Calculated properties

the reaction Rh(acac)(CO)2* → Rh(CH3C(O)CHC(CH2)O)(CO)2* + H* on Si-terminated MnP-type RhSi(011) (axes b < a < c) (acac: acetylacetonate) was studied in RPBE//rev-vdW-DF2 (remark: this method puts whole depositions too far uphill), where its reaction energy with each species adsorbed separately equals -0.19 eV.
Within r2SCAN+rVV10, the reaction [C6H15O3Si]* + Hf(NMe2)4 → NMe2* + [C6H15O3Si]Hf(NMe2)3* (Hf(NMe2)4 = tetrakis(dimethylamido)hafnium) at a full inhibitor layer of trimethoxy(propyl)silane (bound by Si(nPr)(OMe)3 → SiC6H15O3* + ½ H2; 1.9 per nm²) on bare Ru(0001) (1.57 nm² cell) (remark: not checked against measurements) is found to have an energy of the adsorbed products relative to the separated reactants of 0.04 eV.
Within HSE06-D3(BJ)//r2SCAN+rVV10, the reaction O-H* + HfCp(NMe2)3 → O-Hf(C5H5)(NMe2)2* + HNMe2 (HfCp(NMe2)3 = (cyclopentadienyl)tris(dimethylamido)hafnium) at a full inhibitor layer of (dimethylamino)trimethylsilane (bound by SiMe3(NMe2) + H* → SiC3H9* + C2H7N; 2.5 per nm²) on non-crystalline HfO₂ with 6.7 surface OH groups per square nanometer (1.19 nm² cell) (remark: not checked against measurements; a surface atom is drawn up, over an unknown barrier; one patch of a glass that a learned potential made) is found to have an energy of the adsorbed products relative to the separated reactants of 0.29 eV.
Within RPBE//rev-vdW-DF2, the reaction Co(CH3NC(CH3)NCH2)(Me-amd)* → Co(Me-amd)* + CH3NC(CH3)NCH2* on Al/Co-terminated CoAl(110) (Me-amd: N,N'-dimethylacetamidinate) (remark: this method puts whole depositions too far uphill) is found to have a reaction energy with each species adsorbed separately of 0.00 eV.
The reaction GeCl2(g) → GeCl2* (addition to dangling bonds; the Ge atom bridges the two sites) at the two atoms of one dimer (bare Si and bare Si) on hydrogen-passivated (2×1) reconstruction of the silicon (001) surface, outside the reaction site (2.36 nm² cell) was studied in HSE06-D3(BJ)//r2SCAN+rVV10 with a ωB97M-V cluster correction (remark: not checked against measurements), where its E_rxn (product vs. separated reactants) equals -1.65 eV.
The reaction Si-O + H2 → Si-H + H-O of one molecule with one Si-O bond in amorphous SiO2 with one OH group to six Si (modelled as Si36O75H6) (at one 1.61 Å bond picked as typical, with the attacked Si bonded to 4 O, and the leaving O to 2 Si at an angle of 134° to the bond) was studied in r2SCAN on r2SCAN+rVV10 geometries (remark: the same calculation in r2SCAN+rVV10 missed its lab check on reaction energies; the glass is a bond-switching model), where its energy change on reaction, starting from the free gas and the gas-free glass (negative when favoured) equals 1.56 eV.
Within r2SCAN+rVV10//rev-vdW-DF2, the bond-breaking step that turns adsorbed CH₃N into adsorbed CH₃ plus nitrogen adatom on Al/Ni-terminated NiAl(110) (remark: not checked against measurements) is found to have a reaction energy with each species adsorbed separately of 0.46 eV.
The reaction BuSH → SBu* + H* (by S-H scission; BuSH = butanethiol) on clean Rh(111) surface (0.99 nm² cell) was studied in rev-vdW-DF2//r2SCAN+rVV10 (remark: not checked against measurements; its electronic state is in doubt; r2SCAN+rVV10's magnetism here may be an artefact), where its adsorbed-product state energy with respect to the isolated reactants (with annealing of the surface) equals -2.73 eV.
The etch step XeF2(g) → F (on 3 Ti) + XeF (near the surface, with no covalent bond to it) (XeF2 breaking its Xe-F bond) on bare TiN(111), ending in Ti (0.93 nm² cell) was studied in r2SCAN+rVV10 (remark: not checked against measurements; its electronic state is in doubt; r2SCAN+rVV10's magnetism here may be an artefact), where its product energy with respect to the separated reactants equals -5.50 eV.
Within r2SCAN on r2SCAN+rVV10 geometries, the reaction Ti-O + H2 → Ti-H + H-O of one molecule with one Ti-O bond in amorphous TiO2 (at one 2.22 Å bond picked as typical, with the attacked Ti bonded to 6 O, and the leaving O to 4 Ti at angles of 101°, 109° and 141° to the bond) (remark: the same calculation in r2SCAN+rVV10 missed its lab check on reaction energies; a learned potential made the glass; other bonds change too; the search is unsure in glasses with a metal; reducing the cations instead may be far more favourable; includes a lasting rearrangement of the glass) is found to have an energy change on reaction, starting from the free gas and the gas-free glass (negative when favoured) of 1.88 eV.
Within optB88-vdW//rev-vdW-DF2, the reaction ScI3* + AlI2* → AlI3* + ScI2* on Al/Sc-terminated Al3Sc(111) (remark: this method puts whole depositions too far uphill) is found to have a reaction energy with each species adsorbed separately of 0.73 eV.
the reaction Ru(Me-amd)2(CO)* → Ru(Me-amd)2* + CO* on Al-terminated RuAl(100) (Me-amd: N,N'-dimethylacetamidinate) was studied in optB88-vdW//rev-vdW-DF2 (remark: this method puts whole depositions too far uphill), where its reaction energy with each species adsorbed separately equals 1.61 eV.
Within RPBE//rev-vdW-DF2, the reaction dmap* + H2O* → Hdmap* + OH* on Cu(111) (Hdmap: 1-dimethylamino-2-propanol, dmap: 1-dimethylamino-2-propoxide) (remark: not checked against measurements) is found to have a reaction energy with each species adsorbed separately of 0.20 eV.
The reaction MoCl5 → MoCl4* + Cl* at a full inhibitor layer of bis(dimethylamino)dimethylsilane (bound by SiMe2(NMe2)2 → SiC4H12N* + C2H6N*; 1.3 per nm²) on bare W(110) (1.48 nm² cell) was studied in rev-vdW-DF2//r2SCAN+rVV10 (remark: not checked against measurements; the inhibitors move aside, over an unknown barrier), where its energy of the adsorbed products relative to the separated reactants equals -3.63 eV.
Within RPBE//rev-vdW-DF2, SiF₃I* → SiF₂I* + F* on the Si-terminated tetragonal MoSi₂(112) surface (remark: not checked against measurements) is found to have a reaction energy with each species adsorbed separately of -1.04 eV.
Within rev-vdW-DF2 on r2SCAN+rVV10 geometries, the reaction P-O + H2 → P-H + H-O of one molecule with one P-O bond in borophosphosilicate glass (Si₂₈B₆P₄O₇₅, B:P:Si = 3:2:14) (at one 1.56 Å bond picked as typical, with the attacked P bonded to 4 O, and the leaving O to 1 P and 1 Si at an angle of 143° to the bond) (remark: the same calculation in r2SCAN+rVV10 missed its lab check on reaction energies; the glass is a bond-switching model) is found to have an energy change on reaction, starting from the free gas and the gas-free glass (negative when favoured) of 0.53 eV.